| formula | space group | case | theory | remark | result |
|---|---|---|---|---|---|
| ordered Hf0.5Zr0.5O2 | Pc | Si-on-Hf substitution, polar orthorhombic phase, Hf and Zr in alternate (001) planes, charge -1, spin 1/2, about C1 symmetry, nucleus: O with 1 Si at 1.67 Å, 1 Hf at 2.17 Å and 1 Zr at 2.24 Å, 1.67 Å from the atom with the most spin | PBEsol on HSE06 geometries | the sign means little, as η is near 1 | ¹⁷O quadrupole coupling constant -2.94 MHz |
| beta-gallium oxide | - | Fe-on-Ga substitution, charge +1, spin 2, on the Ga site with 6 O at a mean 2.00 Å, about C1 symmetry, nucleus: O with 3 Ga at 1.86 to 2.04 Å and 1 Fe at 2.16 Å, 2.16 Å from the atom with the most spin | r²SCAN on HSE06 geometries | the ground state is unsure | ¹⁷O quadrupole coupling constant -2.28 MHz; Voronoi spin population of the atom 0.093 electrons |
| alpha-quartz silica | P3221 | complex of a P-on-Si substitution and a N-on-O substitution, charge +1, spin 1/2, about C1 symmetry, nucleus: O with 1 P at 1.53 Å and 1 Si at 1.68 Å, 2.67 Å from the atom with the most spin | r²SCAN on HSE06 geometries | - | ¹⁷O quadrupole coupling constant -7.23 MHz; Voronoi spin population of the atom 0.004 electrons |
| corundum (alumina) | - | complex of an O vacancy and a Si-on-Al substitution, charge 0, spin 1/2, about C1 symmetry, nucleus: O with 3 Al at 1.81 to 1.90 Å, 2.2 Å from the atom with the most spin | r²SCAN on HSE06 geometries | this charge is never the stable one | ¹⁷O quadrupole coupling constant 1.96 MHz; Voronoi spin population of the atom 0.044 electrons |